Calculated properties

Si2SO3 (C2), C2 order with 38% unlike pairs by r2SCAN => energy relative to the C2 order with 54% unlike pairs -22.45 meV/atom